1. amorphous In-Ga-Zn oxide (In:Ga:Zn = 1:3:2), Ga atom (bonded to 4 O; 3.56 Å from the defect) at an O vacancy holding one H (charge -1; as H on metal; the missing O was bonded to 1 In, 1 Ga and 1 Zn; nearest metals Zn at 1.5 Å, Ga at 1.6 Å, In at 2.4 Å, Ga at 3.1 Å and Zn at 3.3 Å): HSE06 on r2SCAN geometries (remark: such values missed their lab check; a learned potential made the glass; the structure isn't a minimum in HSE06; metals trap two of the electrons, and in HSE06 such forms are almost never as stable as charge +1) C_Q(⁷¹Ga) -8.6 MHz
2. amorphous InGaZnO4 of low density (5.53 g/cm³), Ga atom (bonded to 4 O at 1.80 to 1.88 Å), defect-free, quenched sample 6: r²SCAN (remark: such values missed their lab check; a learned potential made the glass) C_Q(⁷¹Ga) 13.5 MHz, quadrupole asymmetry parameter η 0.80
3. amorphous In-Ga-Zn oxide (In:Ga:Zn = 1:4:1), Ga atom (bonded to 4 O; 3.41 Å from the defect) at an O vacancy holding two H (charge 0; as two H on metals; the missing O was bonded to 3 Ga; nearest metals Ga at 1.8 Å, Ga at 2.0 Å, Ga at 2.4 Å, Ga at 2.8 Å and Zn at 3.2 Å): LAK on r2SCAN geometries (remark: such values missed their lab check; a learned potential made the glass) C_Q(⁷¹Ga) -10.2 MHz
4. amorphous phase of In-Ga-Zn-O with 4:1:1 cation stoichiometry, Ga atom (bonded to 5 O; 3.79 Å from the defect) at an O vacancy holding one H (charge -1; as H on metal; the missing O was bonded to 2 In and 1 Ga; nearest metals In at 1.7 Å, In at 1.8 Å, In at 2.1 Å, In at 3.0 Å and In at 3.6 Å): r²SCAN (remark: such values missed their lab check; a learned potential made the glass; it may ionize in a larger cell; metals trap two of the electrons, and in HSE06 such forms are almost never as stable as charge +1) C_Q(⁷¹Ga) -6.5 MHz, quadrupole asymmetry parameter η 0.59
5. amorphous In-Ga-O with In:Ga = 3:1, Ga atom (bonded to 4 O; 2.86 Å from the defect) at an O vacancy holding one H (charge +1; as H on metal; the missing O was bonded to 3 In and 1 Ga; nearest metals In at 2.0 Å, In at 2.2 Å, In at 2.3 Å, Ga at 2.9 Å and In at 3.7 Å): r²SCAN (remark: such values missed their lab check; a learned potential made the glass) C_Q(⁷¹Ga) 13.2 MHz, quadrupole asymmetry parameter η 0.11
6. a-Ga2O3, Ga atom (bonded to 4 O at 1.81 to 1.90 Å) (the higher in coupling of 2 such), pristine, quenched model 1: HSE06 on r2SCAN geometries (remark: such values missed their lab check; a learned potential made the glass) C_Q(⁷¹Ga) 23.0 MHz
7. amorphous In-Ga-O with In:Ga = 2:1, Ga atom (bonded to 5 O at 1.84 to 2.00 Å), pristine, quenched model 2: r2SCAN with semicore states (remark: such values missed their lab check; a learned potential made the glass) C_Q(⁷¹Ga) 10.2 MHz
8. amorphous phase of In-Ga-Zn-O with 5:1:3 cation stoichiometry, Ga atom (bonded to 4 O; 3.20 Å from the defect) at an O vacancy (charge 0; the missing O was bonded to 2 In and 2 Zn; nearest metals Zn at 1.7 Å, Zn at 1.8 Å, In at 2.4 Å, In at 2.7 Å and Zn at 2.7 Å): LAK on r2SCAN geometries (remark: such values missed their lab check; a learned potential made the glass) C_Q(⁷¹Ga) 12.5 MHz
9. amorphous In-Ga-Zn oxide (In:Ga:Zn = 2:2:1), Ga atom (bonded to 4 O at 1.82 to 1.88 Å), defect-free, quenched sample 2: LAK on r2SCAN geometries (remark: such values missed their lab check; a learned potential made the glass) C_Q(⁷¹Ga) -13.7 MHz
10. amorphous phase of In-Ga-Zn-O with 1:1:2 cation stoichiometry, Ga atom (neighbours O at 1.81, 1.88 and 1.96 Å; H at 1.57 Å; nearest metal Zn at 2.79 Å; 1.57 Å from the defect) at an O vacancy holding two H (charge 0; as two H on metals; the missing O was bonded to 1 In, 1 Ga and 2 Zn; nearest metals In at 1.9 Å, Zn at 2.4 Å, Zn at 2.4 Å, Ga at 2.7 Å and Zn at 3.4 Å): HSE06 on r2SCAN geometries (remark: such values missed their lab check; a learned potential made the glass; includes a lasting rearrangement of the glass) C_Q(⁷¹Ga) 29.1 MHz, quadrupole asymmetry parameter η 0.45
11. amorphous Ga-Zn-O with Ga:Zn = 5:1, Ga atom (bonded to 4 O; 2.95 Å from the defect) at an O vacancy holding one H (charge +1; as H on metal; the missing O was bonded to 2 Ga and 1 Zn; nearest metals Ga at 1.9 Å, Ga at 2.0 Å, Ga at 3.2 Å, Ga at 3.3 Å and Zn at 3.5 Å): r²SCAN (remark: such values missed their lab check; a learned potential made the glass) C_Q(⁷¹Ga) -10.2 MHz, quadrupole asymmetry parameter η 0.70
12. amorphous In-Ga oxide (In:Ga = 1:1), Ga atom (bonded to 4 O; to 5 O without the defect; 3.03 Å from the defect) at interstitial H (charge +1; as a hydroxyl; nearest metals In at 2.7 Å, In at 2.7 Å, In at 2.7 Å, Ga at 3.0 Å and In at 3.3 Å): HSE06 on r2SCAN geometries (remark: such values missed their lab check; a learned potential made the glass) C_Q(⁷¹Ga) -17.5 MHz
13. amorphous In-Ga-O with In:Ga = 1:5, Ga atom (bonded to 5 O at 1.84 to 2.17 Å), pristine, quenched model 1: r2SCAN with semicore states (remark: such values missed their lab check; a learned potential made the glass; the sign means little, as η is near 1) C_Q(⁷¹Ga) -27.4 MHz
14. amorphous In-Ga-Zn oxide (In:Ga:Zn = 3:2:1), Ga atom (bonded to 4 O; 3.31 Å from the defect) at an O vacancy (charge 0; the missing O was bonded to 2 In and 1 Ga; nearest metals In at 1.8 Å, In at 2.3 Å, Ga at 2.6 Å, Ga at 3.0 Å and Ga at 3.3 Å): HSE06 on r2SCAN geometries (remark: such values missed their lab check; a learned potential made the glass; it may ionize in a larger cell) C_Q(⁷¹Ga) 24.9 MHz
15. amorphous In-Ga-Zn oxide (In:Ga:Zn = 2:1:1), Ga atom (with a share of the trapped electrons; neighbours O at 1.82, 1.90 and 1.95 Å; nearest metal In at 2.71 Å; 1.67 Å from the defect) at an O vacancy (charge 0; the missing O was bonded to 1 In and 2 Ga; nearest metals In at 1.5 Å, Ga at 1.7 Å, Ga at 2.8 Å, Zn at 3.2 Å and Zn at 3.3 Å): LAK on r2SCAN geometries (remark: such values missed their lab check; a learned potential made the glass) C_Q(⁷¹Ga) -16.4 MHz, quadrupole asymmetry parameter η 0.85
16. amorphous phase of In-Ga-Zn-O with 4:2:3 cation stoichiometry, Ga atom (bonded to 4 O; 2.56 Å from the defect) at an O vacancy (charge +2; the missing O was bonded to 1 In, 1 Ga and 2 Zn; nearest metals Zn at 2.1 Å, In at 2.5 Å, Ga at 2.6 Å, Zn at 2.7 Å and Zn at 3.5 Å): r²SCAN (remark: such values missed their lab check; a learned potential made the glass; includes a lasting rearrangement of the glass) C_Q(⁷¹Ga) 26.3 MHz, quadrupole asymmetry parameter η 0.71
17. amorphous phase of In-Ga-Zn-O with 2:3:1 cation stoichiometry, Ga atom (bonded to 4 O; 2.89 Å from the defect) at an O vacancy holding one H (charge +1; as H on metal; the missing O was bonded to 1 In and 2 Ga; nearest metals Ga at 1.8 Å, In at 2.2 Å, Ga at 2.9 Å, Ga at 3.4 Å and Ga at 3.6 Å): LAK on r2SCAN geometries (remark: such values missed their lab check; a learned potential made the glass; includes a lasting rearrangement of the glass) C_Q(⁷¹Ga) -14.1 MHz
18. amorphous Ga-Zn oxide (Ga:Zn = 1:2), Ga atom (neighbours O at 1.86, 1.99, 1.99 and 2.17 Å; H at 1.63 Å; nearest metal Zn at 2.91 Å; 1.63 Å from the defect) at interstitial H (charge -1; as H on metal; nearest metals Ga at 1.6 Å, Zn at 1.8 Å, Zn at 2.8 Å, Ga at 2.9 Å and Ga at 2.9 Å): HSE06 on r2SCAN geometries (remark: such values missed their lab check; a learned potential made the glass; usually not the lowest form at this charge) C_Q(⁷¹Ga) -33.3 MHz, quadrupole asymmetry parameter η 0.58
19. amorphous phase of In-Ga-Zn-O with 1:3:6 cation stoichiometry, Ga atom (bonded to 4 O; 3.05 Å from the defect) at an O vacancy holding two H (charge 0; as two H on metals; the missing O was bonded to 1 In, 1 Ga and 1 Zn; nearest metals Ga at 2.2 Å, Zn at 2.2 Å, In at 2.3 Å, Zn at 3.3 Å and Zn at 3.5 Å): LAK on r2SCAN geometries (remark: such values missed their lab check; a learned potential made the glass) C_Q(⁷¹Ga) 11.1 MHz